First-principles data

[optB88-vdW] InGa2N2As [P3m1]: density of states within about 0.4 eV of the Fermi level = 0.088 states/eV per atom
[DFT (r2SCAN)] YF3 [P-3c1], (0001) surface, slab thickness = 6.9 Å: ionization energy = 9.23 eV
[DFT (r2SCAN)] CaRhBi2 [P4/nmm], (101) surface, slab thickness = 8.2 Å: surface energy = 0.46 J/m2
[DFT (r2SCAN)] ordered NbAs0.25P0.75 [Cm], neutral antisite arsenic on the phosphorus sublattice (site 5 of 6), 32-atom host supercell: mean outward shift of the defect site's first shell of neighbours = 0.042 Å, largest shift of a host atom = 0.044 Å
[DFT-PBEsol] ScSbO4 [P21/c]: energy of formation = -2.39 eV/atom
[DFT (r2SCAN)] Cd3In2GeO8 [P1], antimony substituting for cadmium (site 1 of 3), on 1 of 6 sublattice sites: substitution energy = 0.90 eV
[HSEsol] HfZrSi2O8 [I-4m2]: calculated band gap = 6.53 eV
[DFT-PBEsol] WTiSiGe3 [C2], (100) surface, slab thickness = 4.2 Å: density of states within about 0.2 eV of the Fermi level = 0.574 states/eV per atom
[DFT-PBEsol] ordered ZnSe0.5Te0.5 [I-42d]: volume = 25.1 Å³/atom
[DFT-PBEsol] AgCuIn2Se2Te2 [C2], bismuth substituting for tellurium, on 1 of 8 sublattice sites (remark: doubtful): net spin moment of the cell = 0.495 μB, largest spin moment on one atom = 0.081 μB
[TPSS] Ag4TeSeS6 [P1] (remark: doubtful: it includes the strain energy of another functional's geometry): energy of mixing from Ag2TeS3 and Ag2SeS3 in the Cc structure = 2.016 meV/atom
[hybrid DFT (HSE06)] Sc4Zn [I4/mmm], (101) surface, 9.6 Å film: work function = 3.04 eV
[hybrid DFT (HSE06)] ordered Mg0.375Zn0.625O [R3m], yttrium substituting for magnesium (site 3 of 3), on 1 of 9 sublattice sites: calculated widest gap near the Fermi level = 2.053 eV, calculated gap between filled and empty levels = 0.000 eV
[BEEF-vdW] LaAg5 [F-43m], neutral Ag-on-La antisite, 24-atom cell, La-rich (remark: doubtful: it includes the strain energy of another functional's geometry): defect formation energy = 2.00 eV
[hybrid DFT (HSE06)] ZrSiO4 [I41/amd], gallium substituting for zirconium, on 1 of 6 sublattice sites: calculated widest gap near the Fermi level = 5.289 eV, calculated gap between filled and empty levels = 0.000 eV, net spin moment of the cell = 0.999 μB, largest spin moment on one atom = 0.103 μB; vs experiment: undoped ZrSiO4 (body-centred tetragonal, I41/amd): band gap 6.5 eV (approximate)
[hybrid DFT (HSE06)] Ta2O5 [Cmmm], vanadium substituting for tantalum, on 1 of 8 sublattice sites: lattice constant a = 3.806 Å, lattice constant b = 12.83 Å, lattice constant c = 3.881 Å, mean distance from the doped site to its 6 nearest neighbours = 1.918 Å, change in volume per atom = -1.384 %
[hybrid DFT (HSE06)] SrCO3 [Imm2], boron substituting for carbon, on 1 of 8 sublattice sites: substitution energy = -0.15 eV
[PET-OMat-S (machine-learned potential)] Pb2SnS2Te [P3m1], neutral antisite tellurium on the lead sublattice (site 2 of 4), 36-atom simulation cell, with respect to the elemental phases: defect formation energy = 1.41 eV
[DFT (r2SCAN)] Ti2TaSn [P4/mmm], (110) surface, slab thickness = 4.8 Å: surface energy = 1.72 J/m2
[hybrid DFT (HSE06)] Pb2CdSTe2 [P-3m1], (10-10) surface, 11.3 Å film: ionization energy = 4.88 eV
[DFT-PBEsol] LaYBiTe [R3m], (11-20) surface, slab thickness = 4.5 Å: density of states within about 0.2 eV of the Fermi level = 0.724 states/eV per atom
[hybrid DFT (HSE06)] Cu2MnZrS4 [Fmm2], Ga substituting for Mn, 1 in 4 (remark: doubtful: the moment doesn't fit the electron count, so bands are partly filled on this k-mesh): calculated widest gap near the Fermi level = 1.478 eV, calculated gap between filled and empty levels = 0.000 eV, net spin moment of the cell = 4.5 μB, largest spin moment on one atom = 4.343 μB
[hybrid DFT (HSE06)] ScVSb [Pnma]: density of states within about 0.4 eV of the Fermi level = 0.415 states/eV per atom
[DFT (r2SCAN)] W5As4 [I4/m], (110) surface, slab thickness = 20.3 Å: density of states within about 0.2 eV of the Fermi level = 0.412 states/eV per atom
[SevenNet-l3i5 (machine-learned potential)] ordered Sn0.3Ge0.3Si0.4 [Cm], phosphorus substituting for germanium (next to 1 Ge, 1 Si and 2 Sn), on 1 of 9 sublattice sites: substitution energy = 0.13 eV
[HISS] Ag2GeTe3 [Cmc21], (110) surface, slab thickness = 13.2 Å: ionization energy = 5.76 eV
[r2SCAN+rVV10] Ge2AlTaO6 [R3]: volume = 13.8 Å³/atom
[MS-PBEl] TaRe3S4Te4 [R3m], V substituting for Ta, 1 in 4: density of states within about 0.4 eV of the Fermi level = 0.394 states/eV per atom
[hybrid DFT (HSE06)] SiTe2, neutral missing tellurium atom (site 2 of 2) in a sheet, 24-atom host supercell: ionization energy = 5.64 eV
[HISS] AgCuF6 [R-3]: hole mass (harmonic mean over directions) = 0.997 m_e, largest spin moment on one atom = 1.321 μB
[DFT-PBEsol] Mg3RuRh2Sn3 [P-62m]: elastic constant C44 = 50.86 GPa, Poisson's ratio (Hill average) = 0.315, longitudinal speed of sound in a polycrystal = 4.828 km/s, transverse speed of sound in a polycrystal = 2.509 km/s, elastic Debye temperature = 321.0 K
[BLYP] Ru3Rh2CoAl6 [Immm], neutral Co-on-Ru antisite (site 2 of 2), 24-atom cell, from the pure elements (remark: doubtful: it includes the strain energy of another functional's geometry): defect formation energy = -0.04 eV